Computed values

Formula; System; Theory; Remark; Log10 of the uptake rate on Mo(110) over that on bare Al2O3 (250 °C); Log10 of the uptake rate on Mo(110) over that on bare Al2O3 (400 °C); Log10 of the uptake rate on Mo(110) over that on bare Al2O3 (550 °C)
bare Mo(110) versus bare amorphous Al2O3; initial uptake of MoOCl4 with no inhibitor, precursor at 10 Pa; transition-state theory on rev-vdW-DF2//r2SCAN+rVV10 (no better than guessing on published processes); "this method missed its lab check on sticking probabilities; first steps on ideal surfaces, not a film's selectivity; one patch of a glass that a learned potential made; this approach missed its lab check on selectivity; uptake on Mo(110) may be too high"; 0.0; 0.0; 0.7